At the HSEsol level, W4MnCr7Ge2Si2 (Fmm2) shows a density of electronic states g(E) within roughly 0.4 eV on either side of the Fermi level of 0.317 states/eV per atom, a spin polarization near EF of 12.46 % and a maximum local spin moment of 3.451 μ_B. According to WC, Pt substituting for Rh (Pt_{Rh}) in V7Rh (Im-3m) (1 in 4) has a density of electronic states g(E) within roughly 0.4 eV on either side of the Fermi level of 1.233 states/eV per atom. According to r²SCAN, a neutral P vacancy (V_{P}) in Ca3AsP2 (P-62m) (36-atom cell, from the pure elements) (remark: doubtful) has a formation energy E_f of 2.30 eV. According to evGW0@r²SCAN, ordered In0.5Al0.5As(11-20) (P3m1) (4.1 Å film) has a theoretical energy gap of 3.53 eV. According to r²SCAN, ordered AlTe0.25S0.75 (Pm-3m) has a density ρ of 3.546 g/cm³, a ⟨dNN⟩ of 2.688 Å, a unit-cell edge length a of 5.376 Å, an average distance from Te to its 6 nearest neighbors of 2.688 Å and an average distance from S to its 6 nearest neighbors of 2.688 Å. At the SevenNet-l3i5 (machine-learned potential) level, a neutral Au-on-Hf antisite defect (Au_{Hf}) in HfAuZn4 (P6/mmm) (36-atom cell, from the pure elements) shows a formation energy E_f of 1.15 eV. At the PBEsol level, Zn2SnSiN4 (Pmn21) shows a volume per atom of 11.7 Å3/atom. At the vdW-DF2 level, InGa2AlO6(110) (C2/c) (13.0 Å film) shows an E_vac − E_CBM of 5.14 eV. At the HSE06 level, the (010) surface of Y6C2N (C2/m) (7.1 Å film) shows a vacuum work function of 2.91 eV. At the HSE06 level, CaRhNiSi2(100) (I-4m2) (7.9 Å film) shows a vacuum work function of 4.01 eV. At the r²SCAN+SOC level, Ir substituting for Pt (Ir_{Pt}) (4-fold site) in Ca2Pt3PdAl4 (P-4m2) (1 in 12) shows a density of electronic states g(E) within roughly 0.4 eV on either side of the Fermi level of 0.453 states/eV per atom. At the PBEsol level, La substituting for Y (La_{Y}) (14-fold site) in Y4RuPt3 (P4/mmm) (1 in 16) shows an energy of substitution of 0.52 eV.